DFT results

We ran rev-vdW-DF2 on Cu3PbO4 (space group Cm, monoclinic) and found that its mean distance from the Cu site to its first shell of neighbours is 1.983 Å.
When Cu3Al4 (space group C2/m) is calculated with DFT (PBEsol), the mean distance from the Cu site to its first shell of neighbours is 2.506 Å.